First-principles data

crystal & space group & case & method & remark & electron work function [eV] & measured \\
\hline
RuAl$_2$ & #225 & (110) facet, 6.1 Å slab & LDA & - & 4.67 & - \\
NbSSe & #160 & nanosheet, 1 layer thick & vdW-DF-cx & doubtful & 5.83 & - \\
fcc Al & - & (110) facet, 17.0 Å slab & GGA-PBEsol & - & 4.07 & work function = 4.28 eV (fcc, (110) face) \\
Ag$_3$Mg & #139 & (100) facet, 6.1 Å slab & revPBE+D3(BJ) & - & 3.94 & - \\